Computed values

r2SCAN predicts that O6 Si1 Ta3 in R-3m has a modulus of rigidity of 74 GPa and an elastic modulus of 192 GPa.

r2SCAN gives PaGe3 in Pm-3m a modulus of rigidity of 60 GPa and an elastic modulus of 154 GPa.